Computed values

quartz (silicon dioxide) (space group P3₂21, #154), pair made of a substitutional B impurity at the Si site and a substitutional C impurity at the O site (B_Si–C_O), C1 geometry, q = +1 | RPBE at r2SCAN's lattice | mean distance from B to 2 O neighbours (for the defect's B) 1.349 Å | bond length C-O (at the defect) 1.286 Å